Simulation summary

DFT-LDA predicts that cadmium selenide (No. 225) (remark: doubtful: it includes the strain energy of another functional's geometry) has a total energy with respect to the NiAs structure type of -34.56 meV atom⁻¹.

WC gives InAlS3 (No. 194) a harmonic mean of the directional hole effective masses of 0.775 m₀.